First-principles data

rhombohedral Li17Zr9N17 (lithium zirconium nitride) [No. 160] by DFT-r2SCAN -> formation enthalpy -1.27 eV atom⁻¹
LaPdSbO [P4/nmm] by DFT-r2SCAN -> formation enthalpy -2.01 eV atom⁻¹
Pd2PtGe [Pnma] by DFT-r2SCAN -> formation enthalpy -0.41 eV atom⁻¹
MnTiW4Se12 [P-6] by DFT-r2SCAN -> formation enthalpy -0.66 eV atom⁻¹
triclinic Zn20Ge2Si18AsN39 [No. 1] by DFT-r2SCAN -> formation enthalpy -0.82 eV atom⁻¹
monoclinic Li2FeO3 (lithium iron oxide) [No. 12] by r2SCAN+U -> formation enthalpy -1.86 eV atom⁻¹
tetragonal Ni12Ga4B (nickel gallium boride) [No. 123], spin-restricted by DFT-r2SCAN -> formation enthalpy -0.29 eV atom⁻¹
tetragonal K3AuO2 (potassium gold oxide) [No. 92] by DFT-r2SCAN -> formation enthalpy -1.16 eV atom⁻¹
orthorhombic TlAgF2 (thallium silver fluoride) [No. 62], spin-restricted by DFT-r2SCAN -> formation enthalpy -1.52 eV atom⁻¹
monoclinic Ge3Se4 [No. 12] by r2SCAN+rVV10 -> formation enthalpy -0.16 eV atom⁻¹
trigonal Cu4S3 (copper sulfide) [No. 164], spin-restricted by DFT-r2SCAN -> formation enthalpy -0.25 eV atom⁻¹
tetragonal MnIn4As5 (manganese indium arsenide) [No. 82] by DFT-r2SCAN -> formation enthalpy -0.32 eV atom⁻¹
monoclinic Tb2MoSi2 (terbium molybdenum silicide) [No. 12] by DFT-r2SCAN -> formation enthalpy -0.68 eV atom⁻¹
hexagonal TiVSi (titanium vanadium silicide) [No. 189] by DFT-PBEsol -> formation enthalpy -0.64 eV atom⁻¹
Pb3CdBr8 [P63mc] by HSE06+D3 -> formation enthalpy -0.93 eV atom⁻¹
triclinic Ba24AuZr5O34(O2) [No. 1] by r2SCAN0 -> formation enthalpy -2.93 eV atom⁻¹